We ran PBE0-D3(BJ)/SMD//B3LYP-D4 on the reaction in which H₂O₂ in water oxidizes the silicon–germanium bond of the SiGe model cluster SiF₃-Ge(SiH₃)₃ (stepwise oxidation mechanism, 3 additional explicit waters, etchant concentration 1 mol/L) (remark: this method missed its lab check) and found that its Gibbs free energy of association of the separated reactants into the reactant complex at 25 °C is 34.7 kJ/mol, its activation free energy ΔG‡ from the isolated reactants to TS1 at 25 °C (H transfer with formation of the Si-O bond) is 30.6 kJ/mol, its ΔG(INT) vs. separated reactants (adduct, 25 °C) is 24.9 kJ/mol, its relative free energy ΔG of transition state 2 (H transfer accompanying Ge–O formation and rupture of Si–Ge and O–O) at 25 °C with the separated reactants taken as zero is 44.0 kJ/mol and its G(product complex) − G(separated reactants) at 25 °C is -409.4 kJ/mol.
When Ag at the Mg position in B1 magnesium monoxide (charge 0, spin 1/2, about D4h symmetry, nucleus: Mg with 6 O at 1.99 to 2.12 Å, 4.25 Å from the atom with the most spin, mean of 4 alike) is calculated with PBEsol on HSE06 geometries (remark: the isotropic part lacks core polarization), the ²⁵Mg isotropic hyperfine coupling constant is -1.03 MHz and the b(²⁵Mg) = (A∥ − a)/2 is -0.20 MHz.
When a 4-atom Bi cluster on θ-TaN(0001), with a full layer of NH in the places of the next N (lowest form found, unreacted with the surface) is calculated with r2SCAN+rVV10 (remark: this method missed its lab check; the program warned about an electronic state; the slab's magnetism may be an artefact; an idealized termination), the binding energy per atom relative to free atoms (positive = bound) is 2.14 eV and the fragmentation energy, N → 2 + 2 atoms, both fragments adsorbed is 3.00 eV.
When a vacancy of Si next to interstitial H in beta-Si3N4 (P63/m) (net spin 0 μB at charge +1 and 1 μB at charge 0, in a metastable form at charge 0) is calculated with HISS + one-dimensional multiphonon theory with HSE06 coupling (remark: the same atoms are lower as another defect; such values missed their lab check badly, and real capture can be far faster), the hole capture cross section by direct multiphonon emission at room temperature for the defect in charge state 0 is 2.8e-16 cm².
We ran LAK on r2SCAN geometries on an In atom (bonded to 6 O at 2.08 to 2.40 Å) in amorphous In-Ga-Zn oxide (In:Ga:Zn = 2:1:3) (defect-free, quenched sample 6) (remark: such values missed their lab check, which had only other elements; a learned potential made the glass) and found that its ¹¹⁵In nuclear quadrupole coupling constant (C_Q) is 178 MHz.
We ran TASK on r2SCAN+rVV10 geometries on 2H-MoSe₂ (space group P63/mmc) with Cl replacing 1% of the Se atoms (3.2×10²⁰ cm⁻³) (bulk van der Waals crystal, ordered neutral dopants, lattice fixed at undoped-host r2SCAN+rVV10 values, 3m site, without spin-orbit coupling) (remark: not checked against measurements; another form is close in energy, and other methods may prefer it; its carriers are neither clearly free nor bound) and found that its theoretical majority-spin in-gap impurity band centroid above the valence band edge is 1.16 eV, its theoretical energy of the in-gap impurity band bottom in the majority-spin channel with respect to the valence band edge is 1.09 eV, its theoretical highest energy of the dopant-induced gap band in the majority spin channel with respect to the VBM is 1.21 eV, its occupation of the spin-up (majority) impurity band in the bandgap is 48 %, its projection of the spin-up (majority) in-gap impurity band onto the Cl atom is 5 % and its weight of the majority-spin in-gap impurity band on the neighbors of Cl is 54 %.
We ran rev-vdW-DF2 on an ordered monolayer of the amine C18H39N (R-NH2 → RNH2*, R = octadecyl) on bare Pt(111) substrate (remark: not checked against measurements; a small difference, which magnifies errors) and found that its incremental reaction energy per added molecule (3.75 → 4.28 nm⁻², negative if exothermic) is -1.7 eV and its incremental reaction energy per added molecule (4.28 → 5.00 nm⁻², negative if exothermic) is -1.3 eV.
When an O atom (bonded to 1 In and 3 Zn; 2.73 Å from the defect) at two interstitial H from a split H2 (charge 0; as one H on metal and a hydroxyl; the metals nearest to either H are Zn at 1.7 Å, Zn at 1.8 Å, In at 2.7 Å, Zn at 2.7 Å and Zn at 2.7 Å) in non-crystalline In–Ga–Zn oxide with [In]:[Ga]:[Zn] = 5:1:6 is calculated with LAK on r2SCAN geometries (remark: such values missed their lab check; a learned potential made the glass), the oxygen-17 quadrupolar coupling C_Q is -2.46 MHz.
When the reaction SiH3CH3* → CH3* + SiH3* on Si-terminated NiSi2(111) precovered with 1.7 PF3 per nm² (1.15 nm² cell) is calculated with rev-vdW-DF2 (remark: this method missed its lab check on clean surfaces' barriers; an adsorbed state may be short-lived), the activation energy of the reverse reaction from the separately adsorbed products is 2.51 eV.
We ran r2SCAN on HSE06 geometries on Fe at the Ge position in rutile germanium(IV) oxide (charge +1, spin 3/2, about D2h symmetry, nucleus: Ge with 6 O at 1.86 to 1.90 Å, 2.89 Å from the atom with the most spin, mean of 2 alike) (remark: the isotropic part lacks core polarization) and found that its a_iso(⁷³Ge) is -4.06 MHz and its anisotropic ⁷³Ge hyperfine coupling constant b (A∥ = a + 2b) is -0.33 MHz.
We ran r2SCAN+rVV10 on the reaction Pd(THF)* + 2 Cl* → Pd vacancy + PdCl2(THF)(g) at a top Pd atom (originally bonded to 4 Cl) on α-phase PdCl₂(110) (lateral cell area of 1.55 nm²) (remark: not checked against measurements; a state may be metastable) and found that its energy change on desorption of the etch product is 4.05 eV.
When Mo((CH₃)₃CN)2(N(CH₃)₂)2* → Mo(CH₃C(CH₂)(CH₃)N)((CH₃)₃CN)(N(CH₃)₂)2* + H* on Mo(110) with 5.7 CH₃/nm² preadsorbed (simulation cell of 1.75 nm² in the surface plane) is calculated with harmonic transition-state theory on RPBE//rev-vdW-DF2 (remark: getting through the layer probably has a higher barrier; may be too fast, as any rise to the separated fragments isn't counted), the log10 of the reactive sticking coefficient at 300 °C, neglecting site blocking by the layer is -60.7.